Computed values

With harmonic transition-state theory on r²SCAN+rVV10//rev-vdW-DF2, we obtain for the reaction Ru(acac)3* → Ru(CH3C(O)CHC(CH2)O)(acac)2* + H* on Ru(0001) precovered with 0.6 acac per nm² (1.59 nm² cell, acac: acetylacetonate) (remark: the same calculation in rev-vdW-DF2 missed its lab check on clean surfaces' barriers; any barrier to entering the layer is left out; may be too fast, as any rise to the separated fragments isn't counted) a log10 of the unblocked reaction probability per gas-surface encounter at 300 °C (no blocking by the layer) of 0.0.

Calculations on the loss of one H atom from adsorbed BH3 to the Mo(110) surface, leaving BH2* and H*, at an oxygen precoverage of 10.7 atoms per nm² (1.12 nm² cell) with harmonic transition-state theory on r²SCAN+rVV10//rev-vdW-DF2 (remark: the same calculation in rev-vdW-DF2 missed its lab check on clean surfaces' barriers; the layer has a lower arrangement that the search missed; the barrier may be far too high, as the path may not begin at the reactant's lowest pose; the layer rearranges into a higher form than its reference, and a lower one may exist; the barrier may be too low, as DFT didn't follow the whole path; any barrier to entering the layer is left out) yield a log10 of the unblocked reaction probability per gas-surface encounter at 300 °C (no blocking by the layer) of 0.0.

With harmonic transition-state theory on RPBE//rev-vdW-DF2, we obtain for the reaction Rh(acac)(cod)* → Rh(CH3C(O)CHC(CH2)O)(cod)* + H* on Rh(111) precovered with 10.2 Si per nm² (1.57 nm² cell, acac: acetylacetonate, cod: 1,5-cyclooctadiene) (remark: the barrier may be far too high, as the path may not begin at the reactant's lowest pose; only an estimate, as no saddle converged; may be too fast, as any rise to the separated fragments isn't counted) a base-10 logarithm of the reactive sticking coefficient at 300 °C of -7.6.